Calculated properties

## sinoite (Si2N2O), N on the O site (N_{O}), charge +1, spin 1, about Cs symmetry, nucleus: N with 3 Si at 1.69 to 1.74 Å, 2.73 Å from the atom with the most spin, mean of 2 alike
PBEsol on HSE06 geometries results
remark: HSE06, which gave the structure, may spread the hole too far
¹⁴N isotropic hyperfine coupling constant: 3.46 MHz
dipolar hyperfine coupling T of ¹⁴N (A∥ = A_iso + 2T): 2.87 MHz
e²Qq/h (¹⁴N): -1.38 MHz
spin-up minus spin-down electron count in the atom's Voronoi cell: 0.108 electrons

## β-Si3N4 [P63/m], Au dopant on a Si site (Au_{Si}), charge +1, spin 1, about C1 symmetry, nucleus: N with 2 Si at 1.74 to 1.75 Å and 1 Au at 2.04 Å, 2.98 Å from the atom with the most spin
PBEsol on HSE06 geometries results
¹⁴N isotropic hyperfine coupling constant: 6.01 MHz
dipolar hyperfine coupling T of ¹⁴N (A∥ = A_iso + 2T): 4.02 MHz
e²Qq/h (¹⁴N): 3.99 MHz
spin-up minus spin-down electron count in the atom's Voronoi cell: 0.173 electrons